Calculations on AlC2Nb4Si (#187) with rSCAN yield a formation enthalpy of -0.66 eV/atom. With HSE, we obtain for CHf2O (#129) a formation enthalpy of -1.63 eV/atom. With TM, we obtain for P3Sc6Se2Te (#12) a formation enthalpy of -1.61 eV/atom. With PET-OMAD-S (machine-learned potential), we obtain for ordered AlSb0.4As0.6 (#8) a formation enthalpy of -0.29 eV/atom. With r²SCAN, we obtain for AgBr5Sr2 (#15) a formation enthalpy of -2.05 eV/atom. Calculations on CoFeSi2Sr (#119) with GGA-PBEsol yield a formation enthalpy of -0.52 eV/atom. Calculations on AlHfNiZn (#186) with r²SCAN yield a formation enthalpy of -0.48 eV/atom. With DFT-LDA, we obtain for Cu2In3La (#191) a formation enthalpy of -0.29 eV/atom. Calculations on Ga2Mg6Sr (#123) with BLYP yield a formation enthalpy of -0.24 eV/atom. With rVV10, we obtain for Mo3S2Se2Te2 (P3m1) a formation enthalpy of -0.36 eV/atom. With r²SCAN, we obtain for MoSSe3W (#31) (remark: doubtful: it includes the strain energy of another functional's geometry) a formation enthalpy of -0.75 eV/atom. Calculations on SrIrSi (P4/nmm) with HSE yield a formation enthalpy of -0.84 eV/atom.